Calculated properties

Bi2SeSI2 (Pmc21) | PET-MAD-S 1.6 (machine-learned potential) (remark: doubtful: the cell and its end members may not have kept one structure) | ΔE_mix vs. Pnma BiSI and Pnma BiSeI 4.145 meV atom⁻¹